{"compound": "YAg2Ga2", "space_group": "I4/mmm", "method": "r2SCAN", "crystal density [g/cm3]": 7.550, "average nearest-neighbor distance [Å]": 2.645, "lattice constant a [Å]": 4.266, "unit-cell parameter c [Å]": 10.73, "average nearest-neighbor distance at the 5-coordinate Ga site [Å]": 2.559}
{"compound": "Sr2Ni4Mg3Zn3", "space_group": "P2/m", "method": "AM05", "volume per atom [Å3/atom]": 18.0}
{"compound": "YTi2N3", "space_group": "I4/mmm", "system": "+2% biaxial strain parallel to (001), zero out-of-plane strain", "method": "PBEsol", "elastic strain energy [meV/atom]": 14.25, "average of the two in-plane principal stresses (tension taken as positive) [GPa]": 10.02}
{"compound": "Rb3K2CuAsP", "space_group": "R-3m", "system": "ordering with R-3m symmetry, 0% of pairs unlike", "method": "HSE06", "crystal density [g/cm3]": 3.231, "average nearest-neighbor distance [Å]": 3.027, "lattice constant a [Å]": 5.815, "unit-cell parameter c [Å]": 53.09}
{"compound": "Ta2W3C2N3", "space_group": "Amm2", "system": "ε_biax = -4.5% in the (010) plane", "method": "r2SCAN", "volume per atom [Å3/atom]": 9.9}
{"compound": "Ti7W5", "space_group": "Cmmm", "method": "PBEsol", "volume per atom [Å3/atom]": 15.9}
{"compound": "ZrVO4", "space_group": "P2/c", "system": "in the ferromagnetic phase", "method": "PBEsol", "total magnetic moment per atom [μB per atom]": 0.17}
{"compound": "InAu3O6", "space_group": "P-1", "method": "LDA", "m_h* (harmonic average over directions) [m₀]": 1.890}
{"compound": "SrLaPt2P2", "space_group": "P-3m1", "method": "MS-PBEl", "volume per atom [Å3/atom]": 21.7}
{"compound": "Cs2InBiBr6", "space_group": "Fm-3m", "method": "HSE06", "crystal density [g/cm3]": 4.205, "average nearest-neighbor distance [Å]": 3.153, "lattice constant a [Å]": 11.91, "average nearest-neighbor distance at the 6-coordinate In site [Å]": 3.095}
{"compound": "Pb5Sn2Te7", "space_group": "Immm", "method": "GFN1-xTB (tight binding)", "K_0 [GPa]": 99}
{"compound": "Pd3TeSe5", "space_group": "R3", "method": "LDA", "remark": "doubtful: it includes the strain energy of another functional's geometry", "formation energy from the elements [eV atom⁻¹]": -0.32}